Q: What does PBEsol give for RuCoSi2 in P4/mmm (-1.5% biaxial strain in the (001) plane)?
A: The strain normal to the (001) plane is 1.177 %.

Q: What does PBEsol give for tantalum tungsten carbide (TaWC2) in P4/mmm, No. 123 (biaxially strained by -1.5% in the (001) plane)?
A: The strain normal to the (001) plane is 0.449 %.

Task: estimate the rev-vdW-DF2 result for α-PbO (biaxially strained by +1.5% in the (001) plane).
Answer: strain normal to the (001) plane -2.424 %

Q: What does PBEsol give for tungsten molybdenum oxide (W3MoO12) in P4, No. 75 (biaxially strained by -1% in the (001) plane)?
A: The strain normal to the (001) plane is 0.311 %.